First-principles data

Crystal, Symmetry, Case, Functional, Remark, Result, experiment
Sr4Zr3TiO12, I4mm, -, r2SCAN+rVV10, -, density 5.27 g/cm³; energy above competing phases 53 meV/atom; cohesive energy 6.81 eV/atom, -
ferroelectric orthorhombic HfO2, -, Ni interstitial, "r2SCAN, against HSE06's band edges", -, "defect's donor level, below the conduction-band bottom 2.16 eV; defect's deepest level, from the nearer band edge 2.61 eV; defect's acceptor level, above the valence-band top 4.85 eV", -
Al4(P2S6)3, C2, -, "the study of doping limits (r2SCAN+rVV10, against HSE06's band edges)", -, n-type doping limit below the conduction-band bottom 1.092 eV; p-type doping limit above the valence-band top 0.48 eV, -
BaSr3Ti4O12, I4mm, Ga atom occupying a Ti lattice site, "r2SCAN, against HSE06's band edges", -, "defect's donor level, below the conduction-band bottom 3.04 eV; defect's acceptor level, above the valence-band top 0.31 eV; defect's deepest level, from the nearer band edge 0.31 eV; peak of the defect's emission 2.23 eV; defect's classical barrier to capture 1.45 eV", -
BaSr2V2O8, R-3m, -, r2SCAN, -, energy of formation -3.13 eV per atom, -
Hf27Zr26MoN54, P-1, -, r2SCAN, -, net moment 0.00 μB per atom, -
Ba16Zr7WO32, P4/mmm, -, r2SCAN0, -, volume 16.6 Å³ per atom, -
B4 MgSe, -, -, HSE06, -, calculated band gap 3.69 eV, "MgSe (zinc blende, F-43m): band gap 4.05 eV (300 K)"
TiSi2O6, C2/c, -, r2SCAN, -, static permittivity that screens a point charge 8.8, -
Na2CuAl7, P4mm, -, r2SCAN+rVV10, -, density 2.56 g/cm³; energy above competing phases 75 meV/atom; cohesive energy 3.24 eV/atom; states at Fermi level 0.26 per eV per atom, -
Ga2Ge2O7, P21/c, -, r2SCAN+rVV10, -, density 5.05 g/cm³; energy above competing phases 88 meV/atom; cohesive energy 4.99 eV/atom, -
Ni8CrRh15O32, Cm, -, r2SCAN+U, the magnetic order is undecided, largest atomic moment 2.44 μB; magnetisation 0.02 T; lead of parallel spins over the best other order -6 meV per magnetic atom, -
Ni5Pt6Sn, Immm, -, r2SCAN, -, volume 13.8 Å³ per atom, -
Ba2V2O7, P-1, Ge on V's site, "the study of a defect (r2SCAN, along one configuration coordinate)", -, "width of the defect's emission band at half its height, at 300 K 0.60 eV; defect's Huang-Rhys factor 18.6", -
LiCu15Cd8Si8Se24S8, P1, -, r2SCANh, -, energy of formation -0.60 eV per atom, -
La6CoPd2, P21/c, -, r2SCAN, -, shear modulus 11 GPa; Young's modulus 31 GPa, -
Ta6V7, R-3m, N interstitial, r2SCAN, -, binding energy of one added N atom 2.07 eV; volume that one added N atom takes up 6.3 Å³; change of the cell's net moment with one N atom added 0.00 μB, -
MnV2O5, Cmcm, -, r2SCANh, -, largest atomic moment 4.08 μB; magnetisation 0.00 T; lead of parallel spins over the best other order -11 meV per magnetic atom, -
NaScHfO4, Pmc21, -, r2SCAN, -, energy of formation -3.40 eV per atom, -
AgHgBr3, C2/m, (110) facet, r2SCAN+D4, perhaps lowered by a distortion, surface energy 0.13 J/m², -
LiAlF4, P21/c, -, r2SCAN+rVV10, -, energy of formation -3.69 eV per atom, -
MoN, P63/mmc, -, r2SCAN, -, density 9.14 g/cm³; cohesive energy 5.71 eV/atom; states at Fermi level 0.34 per eV per atom, MoN (hexagonal): density 9.18 g/cm³ (theoretical density)
InBF4, Pnma, -, HSE06, -, calculated least direct gap 5.29 eV, -
MgGa8V7O24, P-3m1, -, r2SCAN+U, the magnetic order is undecided, net moment 0.33 μB per atom, -